{"compound": "amorphous Ga2O3", "system": "Ga atom (neighbours O at 1.85, 1.88, 1.92, 1.92 and 2.09 Å; nearest metal Ga at 2.88 Å; 4.54 Å from the defect) at an O vacancy (charge +1; the missing O was bonded to 2 Ga; nearest metals Ga at 1.7 Å, Ga at 1.9 Å, Ga at 3.0 Å, Ga at 3.5 Å and Ga at 3.6 Å)", "method": "LAK on r²SCAN geometries", "remark": "not checked against measurements; a learned potential made the glass; the isotropic part lacks core polarization; this form is never the stable one in HSE06", "⁶⁹Ga isotropic hyperfine coupling constant [MHz]": 18.8, "principal ⁶⁹Ga hyperfine coupling constant of smallest magnitude [MHz]": 17.5, "⁶⁹Ga hyperfine coupling Ayy (intermediate-magnitude principal value) [MHz]": 17.7, "⁶⁹Ga hyperfine principal value (largest in magnitude) [MHz]": 21.3}